Calculated properties

[GFN1-xTB (tight binding)] Si2GeSn (space group P2/m), +1.5% biaxial strain in the (010) plane: energy relative to the unstrained cell = 4.411 meV/atom, mean in-plane stress, positive in tension = 1.881 GPa